Computed values

In the lab, P4O10 (phase not stated) shows a formation enthalpy of -2940 kJ/mol (298 K). Calculations on P2O5 [P321] with r²SCAN yield a formation enthalpy of -2.03 eV/atom. With r²SCAN, we obtain for LiAu2Ge [Fm-3m] a mean atomic volume of 16.4 Å³/atom. With r2SCAN, for the best-conducting or the mean polarisation, we obtain for Zr3C2Cl2 [P63mc] (remark: above a zero of ε1 at 1.78 eV that is too damped to count) a ħω_p of the lowest plasmon (most conductive polarisation or polarisation average) of 11.85 eV. Calculations on Sc5Tc3B4 [Pmmm] with r²SCAN yield a G-modulus of 61 GPa and a Young's modulus (Y) of 161 GPa. With r²SCAN, we obtain for Cr3Si4 [I4/mmm] a bulk modulus B0 of 222 GPa. With r²SCAN, we obtain for Cu4CdSn [P63mc] a spin polarization P of the electric current (P < 0 for minority spin) of 0.00 %, an ωp,min over all directions of 4.94 eV, a plasma frequency maximized over polarization directions of 6.10 eV, a resistivity–mean free path product of 15.6 10⁻¹⁶ Ω m², a product of bulk resistivity and mean free path along the most favourable axis of 12.1 10⁻¹⁶ Ω m² and a ρ0λ along the worst transport axis of 18.3 10⁻¹⁶ Ω m². With r²SCAN, we obtain for ScZrP2 [P63/mmc] a mean atomic volume of 18.6 Å³/atom. With HSE06 with spin-orbit coupling, we obtain for CaFe3NiP12 [R-3] a bandgap calculated using HSE06 with SOC of 0.06 eV and an E_inv (HSE06, negative for inverted bands) of 0.06 eV. With HSE, we obtain for ordered Sn0.25Ge0.75B3 [Ima2] a formation enthalpy of 0.04 eV/atom. Calculations on ZnThF6 [R-3m] with r²SCAN yield a magnetic moment per atom of 0.00 μ_B/atom. With Boltzmann equation in r2SCAN, we obtain for ThOs4As10P2 [C2/m] (temperature: 300) an average κL at room temperature (BTE, r2SCAN) of 5.79 W m⁻¹ K⁻¹, a r2SCAN BTE phonon thermal conductivity κph in the direction of poorest heat conduction at room temperature of 5.28 W m⁻¹ K⁻¹, a highest-to-lowest directional ratio of lattice thermal conductivity κl at room temperature obtained by solving the BTE with r2SCAN force constants of 1.24, an average phonon linewidth-to-frequency ratio at room temperature from the Boltzmann transport equation with r2SCAN of 0.70 % and a fraction of the phonon thermal conductivity carried by interband tunneling at room temperature (r2SCAN BTE) of 2.28 %. Calculations on Sc2PtZn [Fm-3m] with r2SCAN, harmonic yield a softest optical mode frequency at the Γ point (r2SCAN, negative for an unstable mode) of 71 cm-1, a highest optical phonon frequency at the Gamma point calculated with r2SCAN without LO/TO splitting of 242 cm-1, a lowest cell-doubling phonon frequency (r2SCAN, negative if imaginary) of 32 cm-1, a r2SCAN imaginary soft-mode frequency (most negative value, 0 if none) of 0 cm-1, an upper limit of the r2SCAN phonon spectrum of 287 cm-1 and an average phonon frequency ⟨ω⟩ calculated with r2SCAN of 146 cm-1. Calculations on NaCaTmS3 [Imm2] with HSE (remark: 4f levels left out) yield a computed minimum vertical gap between the valence and conduction bands of 3.38 eV and a computed E_gap with SO coupling of 2.98 eV. Experimentally, AgInTe2 (chalcopyrite, I-42d) has a bulk modulus of 29.6 GPa. Calculations on AgInTe2 [Pna21] with r2SCAN+rVV10 yield a bulk modulus B0 of 44 GPa. Calculations on MgTe [Fm-3m] (temperature: 300) with Boltzmann equation in r2SCAN+rVV10 yield an average κL at room temperature (BTE, r2SCAN) of 5.14 W m⁻¹ K⁻¹, a r2SCAN BTE phonon thermal conductivity κph in the direction of poorest heat conduction at room temperature of 5.14 W m⁻¹ K⁻¹, a highest-to-lowest directional ratio of lattice thermal conductivity κl at room temperature obtained by solving the BTE with r2SCAN force constants of 1.00, an average phonon linewidth-to-frequency ratio at room temperature from the Boltzmann transport equation with r2SCAN of 7.06 % and a fraction of the phonon thermal conductivity carried by interband tunneling at room temperature (r2SCAN BTE) of 2.04 %. With r²SCAN, we obtain for CoFe2S3 [Imm2] a magnetic moment per atom of 0.00 μ_B/atom. With GGA-PBEsol, we obtain for Cu2GeO3 [Cmc21] a ρ of 5.51 g cm⁻³ and a ΔE vs. competing phases of 170 meV/atom. With r2SCAN+rVV10, we obtain for Sc2NiCu [Fm-3m] a magnetic moment per atom of 0.00 μ_B/atom. With DD-RSH-CAM with spin-orbit coupling, we obtain for TlLaS2 [R-3m] a computed band gap of 2.77 eV. As measured, LaSi2 (I41/amd) has a superconducting temperature of 2.3 K (tetragonal). With isotropic Eliashberg theory in r2SCAN, we obtain for alpha-ThSi2-type LaSi2 [I41/amd] a superconducting transition temperature from isotropic Eliashberg theory of 1.9 K. Calculations on WMo3Se8 [P-6m2] with r2SCAN+rVV10 yield a formation enthalpy of -0.72 eV/atom. With r2SCAN+rVV10, we obtain for the (010) surface of SiTeS [I212121] a surface formation energy of 0.64 J/m2. With r²SCAN, we obtain for CaCo2O4 [P21/m] a bulk modulus B0 of 164 GPa. Calculations on Sc5Ta2B12 [Immm] with r²SCAN yield a G-modulus of 216 GPa and a Young's modulus (Y) of 489 GPa.